* S2 Se2 Sn1 Ti1 [#44]: optB88-vdW calculated band gap 0.0 eV
* S1 Si1 Te1 [#14], two-dimensional structure, 1-layer: HSE06+D3 calculated band gap 3.0 eV